First-principles data

Ca1 Hf2 O6 Pb1 (Amm2, orthorhombic) was studied in SevenNet-0 (machine-learned potential), where its bulk modulus equals 124 GPa. Within LDA, Co4NiSi10 (R-3m) is found to have a DOS within ~0.4 eV of EF of 0.272 states/eV per atom. IrCoAl2 (P21) was studied in HSE06, where its net magnetization equals 0.50 μB/atom. Bi1 Cd1 Cl1 O2 (P21/m, monoclinic) ([001] axis strained uniaxially by +0.5%) was studied in PBE+D3(BJ), where its distance from Cl to its farthest first-shell neighbor equals 2.537 angstrom and its average Poisson strain equals -0.195 %. Fe1 O2 Zn1 (P4/mmm, tetragonal) was studied in LDA, where its ΔEf equals -1.21 eV atom⁻¹. antifluorite diiridium phosphide was studied in PBEsol, where its ΔEf equals -0.38 eV atom⁻¹. Br1 Ni1 S1 (Pmmn, orthorhombic) was studied in r2SCAN+rVV10 (remark: doubtful: it includes the strain energy of another functional's geometry), where its ΔEf equals -0.56 eV atom⁻¹. Within r²SCAN, ordered Si0.5Ge2.5N4 (R-3m, rhombohedral) is found to have a density ρ of 6.194 g/cc, a mean nearest-neighbour (NN) spacing of 1.905 angstrom, an a-axis length of 5.760 angstrom, a cell parameter along the c axis of 14.09 angstrom and a mean distance d_avg of the 6 nearest atoms from the Si site of 1.918 angstrom. ordered Cd0.5Zn0.5O (P3m1, trigonal) was studied in PET-OMat-S (machine-learned potential), where its volume per atom equals 14.6 Å3/atom. ordered BaZr0.5Ti0.5O3 (P4/mmm, tetragonal) (-1% (110) biaxial strain) was studied in PBEsol, where its electron band mass equals 0.58 mₑ. Zn4SSeTe2 (Pm) (at 1.5 GPa) was studied in PBE, where its a-axis length equals 5.786 angstrom, its b-axis length equals 4.125 angstrom, its cell parameter along the c axis equals 8.268 angstrom, its density ρ equals 5.283 g/cc, its mean nearest-neighbour (NN) spacing equals 2.449 angstrom and its mean distance d_avg of the 4 nearest atoms from the Zn site equals 2.526 angstrom. Within LDA, Ta (Im-3m) is found to have a DOS within ~0.2 eV of EF of 1.312 states/eV per atom, a Drude plasma energy ħω_p averaged over directions of 9.557 eV and a ρ × λ (directional average) of 3.920 10⁻¹⁶ Ω m². In experiments on Ta (Im-3m), the plasma energy is 6.2 eV. Within PBE+D3(BJ), Ag1 Cl2 Na1 (R-3m, rhombohedral) (remark: doubtful) is found to have a reciprocal of the direction-averaged inverse hole effective mass of 1.728 mₑ. Within PBEsol, CuPt-ordered GaAs0.5Sb0.5 (+2.4% (11-20) biaxial strain) is found to have a DOS within ~0.2 eV of EF of 0.038 states/eV per atom, a strain-induced change in total energy of 10.62 meV atom⁻¹ and a mean biaxial stress (tension positive) of 2.772 GPa. K2Te (Fm-3m) was studied in PBE, where its VRH Poisson's ratio equals 0.275, its longitudinal wave speed cL in a polycrystal equals 2.985 km s⁻¹, its vt (polycrystal) equals 1.662 km s⁻¹ and its Debye temperature from elastic constants equals 153.1 K. Within PBE, a sheet of CdSe is found to have a minimum optical phonon frequency ω_min at the Γ point (imaginary modes negative) of 50.78 1/cm.